First-principles data

r²SCAN run on tetragonal C5 Ta3 Zr2 [#139], neutral v_Ta center (site 1 of 2), 50-atom cell finished: near-Fermi-level density of states (DOS, window half-width ≈ 0.4 eV) = 0.227 states/eV per atom
r²SCAN run on orthorhombic Ba5 O8 Sr1 Ti1 [#71] finished: electron effective mass = 0.65 m₀
OFR2 run on tetragonal Au5 Bi1 Mg1 [#123], neutral Au_i center, 28-atom cell, from the pure elements (remark: doubtful: it includes the strain energy of another functional's geometry) finished: formation energy E_f = -0.35 eV
GGA-PBEsol run on monoclinic Pb4 Se4 Sn1 Te1 [#8] finished: calculated HOMO-LUMO energy gap ΔEHL = 0.082 eV
r²SCAN+SOC run on hexagonal Rb1 S4 Tl1 Y2 [#187], (11-20) face, 10.0 Å film (remark: doubtful: it includes the strain energy of another functional's geometry) finished: surface energy per unit area = 0.67 J/m2
GGA-PBEsol run on PdAu2Cu2Zn2 [C2/m] finished: formation energy per atom = -0.20 eV per atom
r²SCAN run on monoclinic Ca2 Ge1 Se4 Sn1 [#10], neutral v_Se center (next to 3 Ca, 1 Ge and 2 Sn), 32-atom cell, from the pure elements finished: formation energy E_f = 2.88 eV
HISS run on rhombohedral Ag1 Ca2 O6 Ru1 [#146], K_Ca center (site 1 of 2), 1 in 14 (remark: doubtful: the run may have ended in a false, metastable or unconverged electronic or spin state) finished: calculated HOMO-LUMO energy gap ΔEHL = 0.000 eV
MEAM (force field) run on Pt5Cu7 [C2/m] finished: K0 = 179 GPa
r²SCAN run on monoclinic Br3 Cs1 Pd1 [#15] finished: volume = 35.4 Å3/atom
r²SCAN+rVV10 run on rhombohedral CrI3 finished: net spin moment = 0.75 μ_B/atom; vs experiment: saturation moment per atom 0.775 μB (BiI3 type)
GGA-PBEsol run on cubic Au1 Cu1 Si1 [#216], Pt_Cu center, 1 in 8 finished: near-Fermi-level density of states (DOS, window half-width ≈ 0.4 eV) = 0.372 states/eV per atom
r²SCAN run on rhombohedral Cs1 S2 Sc1 [#166], neutral Sc_i center, 28-atom cell (remark: doubtful: the moment doesn't fit the electron count, so bands are partly filled on this k-mesh) finished: total magnetic moment per cell = 2.55 μ_B, largest local magnetic moment (spin contribution) = 0.466 μ_B
r²SCAN run on CuH3NCl [I213], neutral N vacancy, 48-atom cell finished: mean radial displacement of the defect's first coordination shell (positive outward) = -0.263 angstrom, maximum host-atom displacement Δr_max = 1.359 angstrom
HISS run on orthorhombic Cu2 Ge1 Se3 [#36], (100) face, 11.7 Å film finished: calculated band-gap energy = 1.71 eV; vs experiment: bulk Cu2 Ge1 Se3 (Imm2): band gap 0.8 eV
PET-OMAD-S (machine-learned potential) run on ZrPd2 [I4/mmm], neutral Pd-on-Zr antisite, 27-atom cell, Pd-rich (remark: doubtful) finished: formation energy E_f = -0.93 eV
GGA-PBEsol run on trigonal Ag1 Al8 Cu1 W2 [#149], neutral v_W center (next to 3 Ag and 9 Al), 36-atom cell finished: near-Fermi-level density of states (DOS, window half-width ≈ 0.4 eV) = 0.453 states/eV per atom
GGA-PBEsol run on monoclinic Cd4 Hg1 O5 [#12], S_O center (next to 6 Cd), 1 in 15 finished: substitution energy E_sub = 1.56 eV
DD-PBE0 run on K2SiP2 [Ibam] finished: calculated largest spacing between adjacent energy levels near the Fermi level = 2.393 eV, calculated HOMO-LUMO energy gap ΔEHL = 2.393 eV
GGA-PBEsol run on BeCd3S4 [I-42m], (100) surface, 14.0 Å film finished: surface energy per unit area = 1.10 J/m2
HSE06 run on monoclinic Cd2 Hg1 S5 Zn2 [#8], (010) face, 4.0 Å film finished: surface energy per unit area = 0.28 J/m2
r²SCAN+D3(BJ)-ATM run on In2S3 [Cmc21] finished: electron effective mass = 0.18 m₀
BEEF-vdW run on monoclinic O6 Pb1 Sr2 Ti1 [#14], neutral v_Pb center, 40-atom cell finished: total magnetic moment per cell = 4 μ_B, largest local magnetic moment (spin contribution) = 0.629 μ_B
PET-MAD-S 1.6 (machine-learned potential) run on K2Pt [Fm-3m], Sr substituting for K, 1 in 16 finished: substitution energy E_sub = -1.15 eV